Crystal & Symmetry & Theory & Magnetic moment per atom [Bohr magnetons per atom] \\
\hline
TlBiS$_{2}$ & R$\bar{3}$m, #166 & HSE06+D3 & 0.00 \\